MACE-MPA-0 (machine-learned potential) gives Ta_Hf (site 1 of 2) in monoclinic Hf2Si3C5 (space group Cm) (1 in 6) a substitution energy of -0.70 eV.
GGA-PBEsol gives Hf substituting for Ti in TiMo (space group Pm-3m) (1 in 16) a substitution energy of 0.26 eV.